Computed values

C8H3ClN3OS4 [Pna2_1]
functional: r²SCAN+rVV10
NN C–Cl separation: 1.73 Å